Formula  System  Theory  Remark  Work function of the uncoated surface [eV]
bare Cu(100)  ordered monolayer of the thiol C11H24OS (R-SH → RS* + ½ H2, R = 11-hydroxyundecyl), 3.94 molecules per nm², 1 per cell  rev-vdW-DF2  not checked against measurements  4.84
clean molybdenum (110) surface  ordered monolayer of the thiol C12H26S (R-SH → RS* + ½ H2, R = dodecyl), 3.58 molecules per nm², 1 per cell  optB88-vdW on rev-vdW-DF2 geometries  not checked against measurements; noisy by about 0.05 eV  4.85